Simulation summary

ScNbAs (P4/nmm) | mBEEF | density of states N(E) averaged over approximately EF ± 0.4 eV: 0.618 states/eV per atom
(110) NiMnN2 surface (I-42d, No. 122), 6.0 Å film | DFT (r2SCAN) | E_surf: 1.49 J/m^2